Computed values

[r2SCAN] Nb at the Σ11 (113)[1-10] symmetric tilt grain boundary of fcc Cu, preferred segregation site, areal solute density 1/0.85 nm⁻²: nearest Cu neighbor distance of the Nb solute = 2.59 Å, Bader charge on the Nb solute atom = 1.13 e, Hirshfeld-partitioned magnetic moment of solute Nb = 0.00 μ_B, niobium solute atomic volume from Voronoi analysis = 13.1 Å³